Calculations on CuGaSSe (Cc) with SevenNet-l3i5 (machine-learned potential) yield a formation energy per atom of -0.5 eV atom⁻¹.